Simulation summary

| crystal | symmetry | functional | result |
|---|---|---|---|
| NaCaP | P4/nmm | r2SCAN | crystallographic density Dx 2.27 g/cm³; atomization energy per atom 3.14 eV per atom |
| WGeSi | P4/nmm, no. 129 | r2SCAN | crystallographic density Dx 10.50 g/cm³; formation energy with respect to competing phases 14 meV/atom; atomization energy per atom 5.65 eV per atom; density of states at the Fermi energy 0.11 per eV per atom |
| Lu3Si3B2H | P-62m | r2SCAN | crystallographic density Dx 7.87 g/cm³; formation energy with respect to competing phases 104 meV/atom; atomization energy per atom 5.21 eV per atom; density of states at the Fermi energy 0.28 per eV per atom |
| NiCN2 | P6_3/mmc, no. 194 | r2SCAN | crystallographic density Dx 4.18 g/cm³; formation energy with respect to competing phases 48 meV/atom; atomization energy per atom 5.42 eV per atom |